* bixbyite In2O3 (Ia-3), Na on In's site, charge 0, on the In site with 6 O at 2.13 to 2.23 Å: r²SCAN Q_In (Bader, single atom at r = 3.9 Å from the defect centre) 1.93 e, 2-atom average of the O net atomic charge (Bader) at 4.2 Å from the defect center -1.28 e
* InGaZnO4 (amorphous, bare surface), surface In atom (bonded to 4 O, and to O of the adsorbate; 1.1 Å below the adsorbate-free surface's top heavy atom) beside reacted HCOOH (split into CHO2 (on In and Zn) and H (on O)), coverage 0.86 per nm²: r2SCAN on r2SCAN+rVV10 geometries (remark: one small patch, and a learned potential made the glass; other products may be lower) atoms-in-molecules (AIM) charge on In in the ground state 1.92 e, Bader charge of In with the core hole (hole charge included) 2.37 e